Calculated properties

rev-vdW-DF2//r2SCAN+rVV10 predicts that bis(cyclopentadienyl)ruthenium adsorbed on a full inhibitor layer of butanethiol (bound by BuSH → C4H9S* + ½ H2; 5.7 per nm²), less one molecule per cell, on clean Ru(0001) (1.57 nm² surface unit cell) (remark: not checked against measurements) has an energy change on adsorption of the intact molecule (negative if bound) of -0.43 eV.

LC-ωPBE-D3(BJ)/SMD//B3LYP-D4 gives the aqueous cleavage of the Si-O bond of Si(OH)2-O in the ring Si(OH)2O(Si(OH)2O) (a cluster model of strained SiO2) by water (associative mechanism, in pure water, 3 extra water molecules treated explicitly) (remark: this method missed its lab check) an overall free-energy barrier ΔG‡ (25 °C, largest climb from the reactants or any earlier minimum) of 16.4 kJ mol⁻¹ and a base-10 logarithm of the per-bond Eyring rate (s⁻¹) in neat water at 25 °C of 9.9.

LAK + Boltzmann transport with a constant mean free path predicts that LaAlGe (I41md) (r2SCAN structure) (remark: not checked against measurements) has a transverse ordinary magnetoresistance Δρ/ρ0 (three-axis mean, B × mean free path = 100 T·nm) of 12 %, a transverse ordinary magnetoresistance Δρ/ρ0 (three-axis mean, B × mean free path = 1000 T·nm) of 320 %, an orbital LMR at B × MFP = 100 T nm (mean of three axes) of 2.7 % and an orbital LMR at B × MFP = 1000 T nm (mean of three axes) of 24 %.

harmonic transition-state theory on rev-vdW-DF2 predicts that decomposition of adsorbed CHCC to adsorbed CH and adsorbed C2 on the Mo(321) surface (remark: this method missed its lab check on barriers) has a base-10 logarithm of the forward reaction rate constant in s⁻¹ at 200 °C of 5.5, a base-10 logarithm of the forward reaction rate constant in s⁻¹ at 300 °C of 6.8, a base-10 logarithm of the forward reaction rate constant in s⁻¹ at 400 °C of 7.7 and a log10 kb (s⁻¹ per site, unit coverages) at 300 °C of 3.9.

RPBE//rev-vdW-DF2 gives the splitting of CHCCC* into CHC* and C2* on the Al3Ta(110) surface with aluminum as the outermost layer an activation barrier relative to the adsorbed reactant of 1.86 eV.

r2SCAN meta-GGA gives an extra Cu atom in organosilicate glass (SiCOH) with one methyl group to each Si (charge 0, mean over cells' lowest sites) (remark: not checked against measurements; the glass is a bond-switching model) a heat of solution relative to bulk Cu of 3.35 eV and a solution energy relative to a free Cu atom of -0.55 eV.

r2SCAN meta-GGA predicts that an In atom (bonded to 5 O; 3.47 Å from the defect) at interstitial H (charge -1; as H on metal; nearest metals In at 1.9 Å, In at 1.9 Å, In at 2.9 Å, Zn at 3.3 Å and Ga at 3.4 Å) in non-crystalline In–Ga–Zn oxide with [In]:[Ga]:[Zn] = 2:1:1 (remark: not checked against measurements; a learned potential made the glass; usually not the lowest form at this charge; without the cell's charged background, about 0.2 eV higher per unit of positive charge; with the core hole its sign may differ) has an initial-state ΔBE(In 1s) vs. the In mean in the defect-free film of -0.04 eV and an initial-state chemical shift of the In 1s XPS binding energy from the same atom's defect-free value of 0.17 eV.

HSE06 ΔSCF gives a Zr atom (bonded to 7 O at 1.97 to 2.54 Å; 2.2 Å from the defect's centre; 1.3 Å into the orthorhombic Hf0.5Zr0.5O2 from the interface) at an O vacancy (charge +2; 0.4 Å into the orthorhombic Hf0.5Zr0.5O2 from the interface) in a stack of (100)-oriented orthorhombic Hf0.5Zr0.5O2 on amorphous SiO2 (remark: atoms' shifts narrowly missed their lab check; one small model of the interface; the alloy is an ordered stand-in; atoms move off their sites) a core-level Zr 3d binding-energy shift (relative to the mean line inside the orthorhombic Hf0.5Zr0.5O2 without the defect) of 0.12 eV.

r2SCAN meta-GGA predicts that an O atom (bonded to 2 In, 1 Ga and 1 Zn; 3.89 Å from the defect) at interstitial H (charge +1; as a hydroxyl; nearest metals Ga at 2.4 Å, In at 2.6 Å, In at 2.7 Å, In at 2.9 Å and In at 3.0 Å) in amorphous In-Ga-Zn oxide (In:Ga:Zn = 1:2:1) (remark: not checked against measurements; a learned potential made the glass; without the cell's charged background, about 0.2 eV higher per unit of positive charge; with the core hole its sign may differ) has an initial-state ΔBE(O 1s) vs. the O mean in the defect-free film of -0.27 eV and an initial-state chemical shift of the O 1s XPS binding energy from the same atom's defect-free value of -0.01 eV.

r2SCAN meta-GGA gives an O atom (bonded to 3 In and 1 Zn; 3.21 Å from the defect) at an O vacancy holding one H (charge +1; as H on metal; the missing O was bonded to 3 In; nearest metals In at 2.0 Å, In at 2.1 Å, In at 2.2 Å, In at 3.2 Å and Ga at 3.6 Å) in non-crystalline In–Ga–Zn oxide with [In]:[Ga]:[Zn] = 3:1:1 (remark: such values missed their lab check; a learned potential made the glass) a ¹⁷O quadrupole coupling C_Q (eQV_zz/h) of 2.14 MHz and a ηQ of 0.14.

scalar-relativistic r2SCAN gives an isolated neutral H–Mn atom pair (state: lowest found, ratio: interaction energy / unscreened nuclear repulsion energy) (remark: not checked against measurements) a screening function Φ(R = 0.05 Å) of 0.701, a screening function Φ(R = 0.07 Å) of 0.623, a screening function Φ(R = 0.1 Å) of 0.528, a screening function Φ(R = 0.125 Å) of 0.467, a screening function Φ(R = 0.15 Å) of 0.418 and a screening function Φ(R = 0.2 Å) of 0.338.

r2SCAN meta-GGA predicts that sulfur trapped by the scandium vacancy in Al3Sc (Pm-3m, cubic) (S coordination: 4 Al + 1 Sc, incl. E_f of the Sc vacancy, μ_S from S2(g), μ_Sc from elemental Sc) (remark: not checked against measurements) has an energy of solution ΔE_sol (ZPE not included) of 2.17 eV and a dissolution energy including zero-point vibrational energy of 2.20 eV.

r2SCAN meta-GGA gives an O2_i molecule in a-In-Ga-Zn-O at an In:Ga:Zn atomic ratio of 2:1:3 (charge -2, as a peroxide ion, with O bonded to Ga at 1.97 Å, Zn at 2.10 Å, Zn at 2.35 Å, and O bonded to Zn at 2.09 Å, Zn at 2.17 Å, In at 2.55 Å) (remark: a learned potential made the glass) a d(O–O) of 1.483 Å, a harmonic frequency of the defect's highest localized mode with the host clamped of 854 cm-1 and an average partial charge of that oxygen from Bader analysis of -0.71 e.

PBE0-D3(BJ)//ωB97X-D3(BJ) gives the gas-phase dissociative electron attachment e⁻ + Ta(SH)4 → Ta(SH)3⁻ (rearranged) + SH (remark: not checked against measurements) a 0 K thermochemical limit for the reaction of 0.50 eV.

RPBE on rescaled PBEsol geometries predicts that the (4 3 -1) surface of MoSi2 (C11b structure, unreconstructed, vicinal to (110), second lowest-energy edge termination in PBEsol at midway chemical potentials, whose least coordinated atom is Si with 5 neighbours, with 1 more Si atom per period than the crystal and its terraces would have) (remark: not checked against measurements) has a work function of 4.40 eV.

GGA-PBEsol predicts that the fcc Au Σ99 [1-10](557) symmetric tilt grain boundary (remark: the same calculation in r2SCAN missed its lab check; a lower structure may exist; may depend on the cell's size) has a specific grain boundary energy of 0.378 J/m².

r2SCAN+rVV10 gives one vanadium atom on an unsupported 1T-phase HfS2 monolayer with one sulfur vacancy on the upper side (adsorbed from below) (remark: this method missed its lab check) a z (mid-plane of the sheet = 0) of -1.88 Å.

B2GP-PLYP-D3(BJ)//ωB97X-D3(BJ) predicts that dissociative electron attachment to gas-phase TiF(OH)2 producing TiF(OH)⁻ and OH (remark: not checked against measurements; spin-contaminated) has a 0 K thermochemical limit for the reaction of 4.51 eV.

r2SCAN meta-GGA predicts that Na_Hf in monoclinic HfO2 (total magnetic moment 2 μB for q = +1 and 1 μB for q = 0) (remark: the same atoms are lower as another defect; one charge would lose its carrier to a band; the host also self-traps holes; such energies were too low in their lab check) has a vertical absorption energy for exciting a valence band electron to the defect at charge +1 of 1.04 eV.

rev-vdW-DF2//r2SCAN+rVV10 predicts that the reaction Hf* + F* + Zn(C2H5)2(g) → Hf(C2H5)* + ZnF(C2H5)(g) at a top Hf atom (originally bonded to 6 F) on HfF4(100) (surface unit cell of 1.52 nm²) (remark: not checked against measurements) has a reaction energy of the ligand's uptake of 0.95 eV.

rev-vdW-DF2 gives OH/Rh(211) a net Bader charge of the adsorbate of -0.42 e, an adsorbate-induced work function change, one adsorbate per 1.07 nm² of 0.01 eV and a top harmonic vibrational frequency of the adsorbed species of 3599 cm-1.

ωB97M-V/SMD//B3LYP-D4 gives the intermediate in the aqueous oxidation of the Si-Si bond of Si(SiH3)(PH2)(OH)-SiH3 (a cluster model of silicon with phosphorus) by peracetic acid (3 further explicit waters, etchant at 1 mol/L, multistep oxidation; at this point: adduct) a Wiberg bond order (WBO) of the silicon–silicon bond to the leaving group of 0.89, an intrinsic atomic orbital partial charge on the central silicon atom of 0.81 e and a charge of the departing Si atom in the intrinsic atomic orbital basis of 0.32 e.

r2SCAN+rVV10 predicts that the ligand transfer O* + SOCl2 → O-SOCl* + Cl*, which hands Cl to a top Y atom (originally bonded to 5 O) on bare (111) facet of bixbyite-structured Y2O3 (surface unit cell of 1.94 nm²) has a product-state length of the new Cl-Y bond of 3.11 Å and a product-state length of the new S-O bond of 1.56 Å.

PBEsol on HSE06 geometries predicts that N_Si in β-N4Si3 (charge +2, spin 1/2, about Cs symmetry, nucleus: Si with 4 N at 1.73 to 1.75 Å, 3.35 Å from the atom with the most spin, mean of 2 alike) has a spin density integrated over the atom's Voronoi cell of 0.002 electrons.